{"compound": "low cristobalite (silica)", "system": "biaxially strained by +2.4% in the (001) plane", "method": "GGA-PBE", "strain perpendicular to the (001) plane [%]": 0.744}
{"compound": "natisite-type lithium titanium silicate", "system": "biaxially strained by -0.75% in the (001) plane", "method": "GGA-PBEsol", "strain perpendicular to the (001) plane [%]": 1.049}
{"compound": "SnCO4", "space_group": "No. 82", "system": "biaxially strained by -2.4% in the (001) plane", "method": "GGA-PBE", "strain perpendicular to the (001) plane [%]": 3.632}
{"compound": "In2GaAlP4 (indium gallium aluminum phosphide)", "space_group": "No. 115", "system": "biaxially strained by -0.5% in the (001) plane", "method": "r²SCAN", "strain perpendicular to the (001) plane [%]": 0.516}
{"compound": "CuAu-ordered Ga2PAs", "space_group": "P-4m2", "system": "+0.5% biaxial strain in the (001) plane", "method": "GGA-PBE", "strain perpendicular to the (001) plane [%]": -0.415}
{"compound": "FeNiB2 (iron nickel boride)", "space_group": "No. 31", "system": "biaxially strained by +2.4% in the (001) plane", "method": "GGA-PBE", "strain perpendicular to the (001) plane [%]": -1.819}
{"compound": "Li-Ca-Mg compound LiCaMg2", "space_group": "No. 123", "system": "biaxially strained by +3.6% in the (001) plane", "method": "GGA-PBE", "strain perpendicular to the (001) plane [%]": -2.830}
{"compound": "Sn3PbSe2Te2", "space_group": "No. 139", "system": "biaxially strained by -3% in the (001) plane", "method": "LDA", "strain perpendicular to the (001) plane [%]": 0.247}